Calculated properties

TaNi6Si4 [P-6m2] by r2SCAN -> phonon resistivity ρ_ph perpendicular to c at room temperature 58.16 μΩ-cm, phonon-induced electrical resistivity in the c direction at room temperature 26.48 μΩ-cm, electron-phonon coupling constant λ 0.291, electron MFP at room temperature 4.670 nm
Ta2Nb3Ge [R-3m] by r2SCAN -> phonon resistivity ρ_ph perpendicular to c at room temperature 65.77 μΩ-cm, phonon-induced electrical resistivity in the c direction at room temperature 61.01 μΩ-cm, electron-phonon coupling constant λ 0.901, electron MFP at room temperature 2.055 nm
face-centered cubic Au, +3% uniaxial strain along [001], other dimensions held by r2SCAN -> phonon resistivity ρ_ph perpendicular to c at room temperature 3.644 μΩ-cm, phonon-induced electrical resistivity in the c direction at room temperature 3.733 μΩ-cm, electron-phonon coupling constant λ 0.260, electron MFP at room temperature 24.46 nm [experimental value: unstrained Au (Fm-3m): resistivity = 2.3 μΩ cm (298 K), resistivity = 2.4 μΩ cm (bulk value), electron–phonon coupling constant = 0.13 (femtosecond pump-probe reflectivity)]
fcc Ca [Fm-3m], +3% uniaxial strain along [111], other dimensions held by PBEsol -> phonon resistivity ρ_ph perpendicular to c at room temperature 9.682 μΩ-cm, phonon-induced electrical resistivity in the c direction at room temperature 9.246 μΩ-cm, electron-phonon coupling constant λ 0.152, electron MFP at room temperature 15.48 nm [experimental value: unstrained Ca (Fm-3m): resistivity = 3.43 μΩ cm (293 K), resistivity = 3.45 μΩ cm (293 K, electrical conductivity)]